compound & case & functional & remark & Δμ$_{spin}$ of the ferromagnetic slab (coated − uncoated) [μB per molecule] \\
\hline
clean nickel (111) surface & ordered monolayer of the carboxylic acid C12H24O3 (R-COOH → RCOO* + ½ H2, R = 11-hydroxyundecyl), 4.81 molecules/nm², 1 per cell & r2SCAN+rVV10 on rev-vdW-DF2 geometries & not checked against measurements; uncertain by about 0.2 μB & 0.0 \\